{"compound": "ZnF2(110) + 1 ZnF2 unit", "system": "added Zn atom (originally bonded to 5 F) carrying 2 PMe3, A = 1.65 nm² per surface cell", "method": "r2SCAN+rVV10", "remark": "a state may be metastable", "Bader atomic charge of Zn [e]": 1.08, "net Bader charge of all ligands [e]": 0.62, "displacement of the Zn atom away from the surface [angstrom]": 1.21, "shortest Zn–surface bond length [angstrom]": 1.91, "number of surface bonds retained by the Zn atom": 2}